DFT results

| Formula | Space group | System | Functional | Remark | Result |
|---|---|---|---|---|---|
| TiN | Fm-3m | stretched along [100] with all other stress components relaxed to a constant 2 GPa hydrostatic tension, stress and strain in excess of their hydrostatic values | r²SCAN | past the first instability in r2SCAN | shortest Ti-N distance (among the unstrained crystal's neighbours, at the highest stress) 2.08 Å; longest Ti-N distance (among the unstrained crystal's neighbours, at the highest stress) 2.44 Å |
| gaseous Ti(NMe2)3(dmp) | - | dmp: 3-dimethylaminopropyl | PBE0-D3(BJ) | - | shortest Ti-N distance (centre to ligand) 1.907 Å; longest Ti-N distance (centre to ligand) 2.515 Å; Ti-C distance (centre to ligand) 2.134 Å; intrinsic atomic orbital charge on the central Ti 1.30 e; Bader charge on the central Ti 2.07 e |
| gaseous Ti(NMe2)3(NiPr2) | - | - | PBE0-D3(BJ) | - | shortest Ti-N distance (centre to ligand) 1.904 Å; longest Ti-N distance (centre to ligand) 1.913 Å; intrinsic atomic orbital charge on the central Ti 1.31 e; Bader charge on the central Ti 2.12 e |